Calculated properties

| Crystal | Symmetry | Case | Functional | Remark | Result |
|---|---|---|---|---|---|
| SbAsSe3 | Pnma, No. 62 | Sb-on-As antisite, defect formation energy minimized over growth conditions | r2SCAN+rVV10 with HSE06 band edges | further charges may be stable | E_form (EF at midgap) 0.11 eV |
| C24H20BNa | I-42m | (110) surface, ending in H over C | r2SCAN+rVV10 | - | mean tensile surface stress (τ11 + τ22)/2 0.0 N/m |
| BaSi(PO4)2 | C2/m, No. 12 | H interstitial, defect formation energy minimized over growth conditions | r2SCAN with HSE06 band edges | - | E_form (EF at midgap) 1.98 eV |
| C12H16CaK2N12O16 (11-1) surface | C2/m, No. 12 | outermost layer H, subsurface O, from the bulk band edges | HSE | - | electron affinity (EA) 1.35 eV |